DFT results

crystal, space group, system, functional, remark, isotropic ¹³C hyperfine coupling a [MHz], axial ¹³C hyperfine coupling b (A∥ = a + 2b) [MHz], net spin on the atom (in its Voronoi cell) [electrons], net s spin on the atom (in its PAW sphere) [electrons], net p spin on the atom (in its PAW sphere) [electrons]
4H-SiC, P63mc, "F_{i}-Sc_{Si} complex, 4H polytype, charge -1, spin 1/2, on the quasi-cubic site of Si, about C1 symmetry, nucleus: C with 4 Si at 1.87 to 1.90 Å, 2.69 Å from the atom with the most spin", HSE06, this charge is never the stable one, 33.3, 9.22, 0.086, 0.006, 0.049
C, Fd-3m, "Be on C's site next to Be on C's site, charge +1, spin 1/2, about Cs symmetry, nucleus: C with 3 C at 1.50 to 1.57 Å and 1 Be at 1.60 Å, 4.06 Å from the atom with the most spin", HSE06, -, 25.1, 9.90, 0.072, 0.005, 0.051